compound  symmetry  system  theory  remark  result
ZnAt$_{2}$  P$\bar{3}$m1, #164  -  DFT-r2SCAN  -  computed band gap E$_{g}$ 1.75 eV
Mo$_{7}$Si$_{3}$  P4$_{2}$/mmc, #131  -  DFT-r2SCAN  -  mean atomic volume 14.5 Å3/atom
titanium orthosilicate  I4$_{1}$/a, #88  -  DFT-r2SCAN  -  mean atomic volume 8.9 Å3/atom
KTiTe2  R-3m  (11-23) surface  DFT-r2SCAN  -  work function 3.28 eV
Pb$_{3}$Ti$_{2}$O$_{7}$  I4/mmm, #139  -  DFT-r2SCAN  -  E$_{f}$ -2.26 eV atom⁻¹
Mn$_{4}$GeSe$_{2}$  C2/m, #12  -  DFT-r2SCAN  -  bulk elastic modulus 30 GPa
YCdAsO  P4/nmm  light: lamp, lifetime: 1, gap: HSE06, bands: semilocal, shift: 0.3  a photovoltaic cell's simulation (drift-diffusion from r²SCAN and HSE06, with an input set by hand)  with an input set by hand  PCE under the lamp 27.7 %; PV cell open circuit voltage under lamp irradiation 0.80 V; short-circuit current density J$_{sc}$ normalized to lamp irradiance 449 mA/W; FF under lamp light 77 %
Mg$_{3}$TiO$_{5}$  P3, #143  -  DFT-r2SCAN  -  mean atomic volume 9.9 Å3/atom